Calculated properties

tetragonal CoMgY2La (space group P4/mmm, tetragonal) by r2SCAN meta-GGA → number of electrons in occupied 5d states per La atom 2.6, occupied La 5d band center relative to the Fermi level -1.66 eV, number of electrons in occupied 4f states per La atom 0.2, occupied La 4f band center relative to the Fermi level -1.22 eV, number of electrons in occupied 4d states per Y atom 2.0, occupied Y 4d band center relative to the Fermi level -1.50 eV
C6H12N5NaO5 (space group P-1) by r2SCAN+rVV10 → number of electrons in occupied 1s states per H atom 0.5, centroid of the occupied H 1s PDOS (E_VBM = 0) -6.65 eV
rhombohedral ScLa3K4S8 (space group R-3m, rhombohedral) by r2SCAN+rVV10 → number of electrons in occupied 3p states per K atom 6.0, centroid of the occupied K 3p PDOS (E_VBM = 0) -12.55 eV, number of electrons in occupied 5d states per La atom 1.8, number of electrons in occupied 4f states per La atom 0.2, centroid of the occupied La 4f PDOS (E_VBM = 0) -0.68 eV, number of electrons in occupied 3d states per Sc atom 1.5
monoclinic Ga2CuBa3 (space group C2/c, monoclinic) by r2SCAN meta-GGA → number of electrons in occupied 4p states per Ga atom 3.1, occupied Ga 4p band center relative to the Fermi level -1.62 eV